First-principles data

Calculations on the gas-phase reaction AlMe2I → AlMe2 + I with PBE0-D3(BJ) yield an Al-I internuclear distance to the outgoing ligand in the undissociated reactant of 2.496 angstrom, a total WMBO to the leaving ligand of 1.08, a relaxed bond stiffness (inverse compliance) of the bond being cleaved of 155 N/m, a Bader charge of the leaving ligand in the reactant of -0.78 e and an unrelaxed electronic dissociation energy of 393 kJ/mol.